First-principles data

We ran DFT (r2SCAN) on zinc monoselenide and found that its net magnetic moment is 0.0 μB/atom.
We ran DFT (r2SCAN) on MoNaO₃ in Pm3̄m, cubic (remark: the magnetic order is undecided) and found that its net magnetic moment is 0.0 μB/atom.
We ran DFT (r2SCAN) on rhombohedral cesium trichlorogermanate in R3m, rhombohedral and found that its net magnetic moment is 0.0 μB/atom.